DFT results

HgSeSnTe (Amm2, #38)
functional: rVV10
E_f: -0.1 eV per atom

MoNiRu2 (P4/mmm, #123)
functional: BEEF-vdW
lowest optical-branch frequency at the BZ center (negative for an imaginary mode): 108.8 1/cm

C18H10F6 (P-1, #2), at p = 6 GPa
functional: r²SCAN+D3(BJ)
calculated band-gap energy: 0.9 eV

ZnGeSe (P3m1), on the lattice of HgGeSe
functional: mBEEF
density of electronic states g(E) within roughly 0.2 eV on either side of the Fermi level: 0.194 states/eV per atom
average Fermi velocity: 4.528 10⁵ m/s

spinel GeNi2O4
functional: HSE06 hybrid DFT
unit cell dimension a: 8.228 Å
ρ: 6.057 g/cc
nearest-neighbor distance averaged over all atoms: 1.857 Å
shortest Ge–X distance (X in the first shell): 1.775 Å
distance from germanium to the furthest atom in its first coordination sphere: 1.775 Å
experiment: a = 8.221 Å (spinel)

AuO2Pt (P2/m, #10)
functional: r2SCAN meta-GGA
mean distance d_avg of the 2 nearest atoms from the Au site: 2.326 Å

SeSnTe4Zn4 (Cm, #8)
functional: HSE06 hybrid DFT
mean distance d_avg of the 4 nearest atoms from the Zn site: 2.638 Å

AsK2PSi (Ima2, #46)
functional: DFT (PBEsol)
atomic volume: 28 Å3/atom